{"formula": "In₂Al₆AsPSb₆", "sg": "Cm, monoclinic", "case": "-4.5% biaxial strain parallel to (001), zero out-of-plane strain", "xc": "DFT-PBEsol", "average in-plane stress (σxx + σyy)/2 (tensile > 0) [GPa]": -7.110}
{"formula": "YbScRh₂Te₂", "sg": "P-4m2, tetragonal", "case": "biaxially strained by -1% in the (001) plane", "xc": "DFT-PBEsol", "average in-plane stress (σxx + σyy)/2 (tensile > 0) [GPa]": -1.970}
{"formula": "SrMg6Al2", "sg": "P4/mmm", "case": "+1.5% biaxial strain in the (001) plane", "xc": "rSCAN", "average in-plane stress (σxx + σyy)/2 (tensile > 0) [GPa]": 0.442}
{"formula": "ordered ZrS₀.₂Se₁.₈", "sg": "P3m1, trigonal", "case": "-3% biaxial strain parallel to (0001), zero out-of-plane strain", "xc": "rVV10", "average in-plane stress (σxx + σyy)/2 (tensile > 0) [GPa]": -4.368}
{"formula": "HfFe₂B₂", "sg": "I4/mmm, tetragonal", "case": "+1.5% biaxial strain parallel to (001), zero out-of-plane strain", "xc": "DFT-PBEsol", "average in-plane stress (σxx + σyy)/2 (tensile > 0) [GPa]": 9.153}
{"formula": "CuInBr₄", "sg": "C2/m, monoclinic", "case": "+2.4% biaxial strain parallel to (100), zero out-of-plane strain", "xc": "DFT (LDA)", "average in-plane stress (σxx + σyy)/2 (tensile > 0) [GPa]": 1.893}
{"formula": "In₂Ga₃Al₃As₈", "sg": "P3m1, trigonal", "case": "-2.4% biaxial strain parallel to (10-10), zero out-of-plane strain", "xc": "DFT (r2SCAN)", "average in-plane stress (σxx + σyy)/2 (tensile > 0) [GPa]": -4.554}
{"formula": "C₈H₁₄O₄", "sg": "P1, triclinic", "case": "+1% biaxial strain parallel to (010), zero out-of-plane strain", "xc": "r2SCAN+D3(BJ)", "average in-plane stress (σxx + σyy)/2 (tensile > 0) [GPa]": 0.335}
{"formula": "Zr₄In₂AlGa", "sg": "Cmmm, orthorhombic", "case": "biaxially strained by -2% in the (001) plane", "xc": "hybrid DFT (HSE06)", "average in-plane stress (σxx + σyy)/2 (tensile > 0) [GPa]": -4.711}
{"formula": "Fe₂Co", "sg": "P-3m1, trigonal", "case": "biaxially strained by +2.4% in the (0001) plane", "xc": "DFT (r2SCAN)", "average in-plane stress (σxx + σyy)/2 (tensile > 0) [GPa]": 9.105}
{"formula": "InGa₃N₃Sb", "sg": "Cm, monoclinic", "case": "biaxially strained by +2.4% in the (001) plane", "xc": "DFT (r2SCAN)", "average in-plane stress (σxx + σyy)/2 (tensile > 0) [GPa]": 1.911}
{"formula": "Y₂Pt₂In", "sg": "P4/mbm, tetragonal", "case": "biaxially strained by -1.5% in the (001) plane", "xc": "DFT (r2SCAN)", "average in-plane stress (σxx + σyy)/2 (tensile > 0) [GPa]": -2.097}